DFT results

When Ta4Nb4Pt [I4/mmm] is calculated with DFT (r2SCAN), the bulk modulus is 206 GPa.
We ran DFT (r2SCAN) on TiIrPdAl intermetallic [I-4m2, tetragonal] and found that its bulk modulus is 213 GPa.
When K2Ag2ThTe4 (potassium silver thorium telluride) [C2/m, monoclinic] is calculated with r2SCAN+rVV10, the bulk modulus is 29 GPa.
We ran r2SCAN+rVV10 on K2NaInSb2 (potassium sodium indium antimonide) [Cmce, orthorhombic] and found that its bulk modulus is 23 GPa.
When CoAlGe (cobalt aluminum germanide) [Pnma, orthorhombic] is calculated with DFT (r2SCAN), the bulk modulus is 136 GPa.
When C14H14Cl2N4Zn [P21, monoclinic] is calculated with r2SCAN+rVV10, the bulk modulus is 14 GPa.
We ran DFT (r2SCAN) on Sr3MgAu3 intermetallic [C2/m, monoclinic] and found that its bulk modulus is 40 GPa.
When ordered Sn0.5Ge0.5Se2 [P-42c, tetragonal] is calculated with r2SCAN+rVV10, the bulk modulus is 26 GPa.
When HfPdSb [Pnma] is calculated with DFT (r2SCAN), the bulk modulus is 141 GPa.
We ran DFT (r2SCAN) on Ba2Si (barium silicide) [Fm-3m, cubic] and found that its bulk modulus is 22 GPa.
We ran r2SCAN+rVV10 on BaLaBi intermetallic [I4/mmm, tetragonal] and found that its bulk modulus is 33 GPa.
We ran DFT (r2SCAN) on Ti2PtCu [P21/m] and found that its bulk modulus is 163 GPa.
When YAu2Al [P63/mmc] is calculated with DFT (r2SCAN), the bulk modulus is 113 GPa.
When Ni4AgZn5 intermetallic [P4/mmm, tetragonal] is calculated with DFT (r2SCAN), the bulk modulus is 149 GPa.
When Ca4PtGa3 intermetallic [Pmm2, orthorhombic] is calculated with DFT (r2SCAN), the bulk modulus is 43 GPa.
When Ca8AgAl2 intermetallic [Immm, orthorhombic] is calculated with DFT (r2SCAN), the bulk modulus is 26 GPa.
When TeSe [Fm-3m, cubic] is calculated with r2SCAN+rVV10, the bulk modulus is 68 GPa.
When Mg3FeSi2O8 [P21/c] is calculated with r2SCAN+U, the bulk modulus is 134 GPa. In experiments on Mg1.5Fe0.5SiO4 (alloy, wadsleyite, Imma), the bulk modulus is 173 GPa (298 K, isothermal).
When CaNbVO6 (calcium niobium vanadium oxide) [P-31c, trigonal] is calculated with DFT (r2SCAN), the bulk modulus is 117 GPa.
We ran DFT (r2SCAN) on Ba2NiIrIn4 intermetallic [Amm2, orthorhombic] and found that its bulk modulus is 49 GPa.
We ran DFT (r2SCAN) on La2PdAg intermetallic [P21/m, monoclinic] and found that its bulk modulus is 58 GPa.
When Sr3ZnAl3Ge2 (strontium zinc aluminum germanide) [P-62m, hexagonal] is calculated with DFT (r2SCAN), the bulk modulus is 51 GPa.
We ran DFT (r2SCAN) on ZnSnF4 (zinc tin fluoride) [P-1, triclinic] and found that its bulk modulus is 36 GPa.
When Mg3Hf2TiN6 (magnesium hafnium titanium nitride) [C2/m, monoclinic] is calculated with DFT (r2SCAN), the bulk modulus is 201 GPa.
When Cu2MgSnTe4 (copper magnesium tin telluride) [I-42m, tetragonal] is calculated with r2SCAN+rVV10, the bulk modulus is 50 GPa.
We ran DFT (r2SCAN) on Ba2Sc2O5 [Pbam] and found that its bulk modulus is 108 GPa.
When ScPd2AuZn2 intermetallic [P-3m1, trigonal] is calculated with DFT (r2SCAN), the bulk modulus is 134 GPa.
We ran DFT (r2SCAN) on HfCoIrIn [F-43m] and found that its bulk modulus is 182 GPa.
When ScMn6Ga6 intermetallic [Imm2, orthorhombic] is calculated with DFT (r2SCAN), the bulk modulus is 85 GPa.
When CaLa5S6 (calcium lanthanum sulfide) [C2/m, monoclinic] is calculated with r2SCAN+rVV10, the bulk modulus is 83 GPa.
We ran r2SCAN+rVV10 on ordered SnSe0.5S0.5 [Pmn21, orthorhombic] and found that its bulk modulus is 31 GPa.
When Ba2Cu3ZnF14 (barium copper zinc fluoride) [C2/c, monoclinic] is calculated with DFT (r2SCAN), the bulk modulus is 73 GPa.